HSE06 ΔSCF on r2SCAN geometries run on amorphous phase of In-Ga-Zn-O with 2:1:1 cation stoichiometry, O atom (neighbours Ga at 1.85 Å (which has 4 O), Zn at 1.99 Å (4 O), In at 2.07 Å (4 O); 2.1 Å from the defect) at an O vacancy (charge +2; the missing O was bonded to 2 In and 1 Zn; nearest metals In at 2.5 Å, In at 2.5 Å, Zn at 2.6 Å, Ga at 2.7 Å and Ga at 3.4 Å) (remark: not checked against measurements; a learned potential made the glass; without the cell's charged background, about 0.2 eV higher per unit of positive charge) finished: XPS chemical shift ΔE_b of the O 1s level relative to its mean in the defect-free film = 0.70 eV
r2SCAN ΔSCF run on anatase titanium(IV) oxide in I4₁/amd, tetragonal, Sb_Ti, charge +1, atom: O with 1 Sb at 1.98 Å and 2 Ti at 2.01 Å, 2.0 Å from the defect (remark: such values missed their lab check) finished: O 1s XPS chemical shift relative to the defect-free host = 0.45 eV, initial-state O 1s binding-energy shift with respect to the pristine crystal = 0.26 eV, screening contribution to the O 1s binding-energy shift with respect to the pristine crystal = 0.19 eV
LAK ΔSCF on r2SCAN geometries run on low-density amorphous InGaZnO₄ (4.75 g/cm³), O atom (neighbours Zn at 1.94 Å (which has 4 O), In at 2.03 Å (5 O), In at 2.08 Å (3 O); 3.32 Å from the defect) at interstitial H (charge -1; as H on metal; nearest metals In at 1.7 Å, Zn at 2.8 Å, Ga at 3.6 Å and Ga at 3.8 Å) (remark: not checked against measurements; a learned potential made the glass; usually not the lowest form at this charge; without the cell's charged background, about 0.2 eV higher per unit of positive charge) finished: XPS chemical shift ΔE_b of the O 1s level relative to its mean in the defect-free film = -0.59 eV
PBEsol ΔSCF on r2SCAN geometries run on alpha-quartz silicon(IV) oxide in P3₂21, trigonal, Oᵢ–Zr_Si complex, charge 0, atom: O with 1 O at 1.52 Å, 1 Si at 1.68 Å and 1 Zr at 2.17 Å, bonded to the defect's own O (remark: such values missed their lab check; less sure, as charge may have moved towards the hole) finished: O 1s XPS chemical shift relative to the defect-free host = 1.41 eV